Simulation summary

nitrogen interstitial close to the amorphous Al$_2$O$_3$/amorphous InGaZnO$_4$ interface, 1.1 Å into the amorphous InGaZnO4 from interface 1, bonded to 1 Ga + 2 O at charge +3, bonded to 1 Al + 1 Ga + 1 O + 1 Zn at charge -1 by r2SCAN (remark: one site in one model; a metastable level in HSE06; the glass itself may hold the carrier; not converged with the cell's size; the same calculation in HSE06 missed its lab check) → (+3/+2) charge transition level above the a-InGaZnO$_4$ VBM 0.73 eV
O vacancy whose neighbors include 2 N in place of 2 O, near the interface of a-SiO$_2$ on a-InGaZnO$_4$, at a depth of 3.3 Å in amorphous InGaZnO$_4$ from interface 1 by r2SCAN (remark: one site in one model; the glass itself may hold the carrier; includes a wider rearrangement of the stack; an unsure charge correction; the same calculation in HSE06 missed its lab check) → (+6/+5) charge transition level above the a-InGaZnO$_4$ VBM 0.73 eV, (+5/0) charge transition level above the a-InGaZnO$_4$ VBM 1.20 eV
oxygen interstitial close to the amorphous HfO$_2$/amorphous InGaZnO$_4$ interface, 6.1 Å into the amorphous InGaZnO4 from interface 1, bonded to 1 In + 1 O + 1 Zn at charge 0, bonded to 3 Ga + 1 In at charge -2 by TASK (remark: one site in one model; a metastable level in HSE06; the same calculation in HSE06 missed its lab check) → (0/-1) charge transition level above the a-InGaZnO$_4$ VBM 1.47 eV